Calculated properties

pristine Co(0001), ordered monolayer of the alcohol C12H26O (R-OH → RO* + ½ H2, R = dodecyl), 5.44 molecules/nm², 2 per cell by BEEF-vdW on rev-vdW-DF2 geometries (remark: not checked against measurements; uncertain by about 0.2 μB) => coating-induced spin moment change of the ferromagnetic slab 0.1 μB per molecule